First-principles data

Calculations on an individual tantalum atom on otherwise adsorbate-free silicon (100) with rows of buckled dimers forming a p(2×2) structure with r²SCAN+rVV10 (remark: this method missed its lab check on metal adatoms) yield an adatom adsorption energy, E_ads = E(slab+atom) − E(slab) − E(atom) of -6.796 eV.
Calculations on a single Ru adatom on Ru(0001) with Zr in a quarter of its top layer with r²SCAN+rVV10 (remark: this method missed its lab check on metal adatoms; the added element's arrangement is assumed) yield an adatom adsorption energy, E_ads = E(slab+atom) − E(slab) − E(atom) of -5.831 eV.
With r²SCAN+rVV10, we obtain for a lone copper adatom on a pseudomorphic Nb monolayer film on Mo(110) (remark: this method missed its lab check on metal adatoms; the added element's arrangement is assumed) an adatom adsorption energy, E_ads = E(slab+atom) − E(slab) − E(atom) of -3.812 eV.
With RPBE, we obtain for a single B adatom on the Co(0001) surface (remark: not checked against measurements) an adatom adsorption energy, E_ads = E(slab+atom) − E(slab) − E(atom) of -5.059 eV.
With HSE06+D3(BJ)//r²SCAN+rVV10, we obtain for O_1 on monolayer WSe2 (remark: not checked against measurements) an adatom adsorption energy, E_ads = E(slab+atom) − E(slab) − E(atom) of -2.728 eV.
With DFT (PBEsol), we obtain for a lone molybdenum adatom on a pseudomorphic Ru monolayer film on Ir(111) (remark: the same calculation in r2SCAN+rVV10 missed its lab check on metal adatoms; the added element's arrangement is assumed) an adatom adsorption energy, E_ads = E(slab+atom) − E(slab) − E(atom) of -6.631 eV.
Calculations on a single W adatom on the Ta(110) surface whose outermost layer is one-quarter In with DFT (PBEsol) (remark: the same calculation in r2SCAN+rVV10 missed its lab check on metal adatoms; the added element's arrangement is assumed) yield an adatom adsorption energy, E_ads = E(slab+atom) − E(slab) − E(atom) of -6.695 eV.
Calculations on a single adsorbed chlorine atom on the uncovered (100) facet of c-TaN in its distorted geometry with rev-vdW-DF2 (remark: not checked against measurements; a soft, vacancy-free slab, unlike the real crystal) yield an adatom adsorption energy, E_ads = E(slab+atom) − E(slab) − E(atom) of -4.344 eV.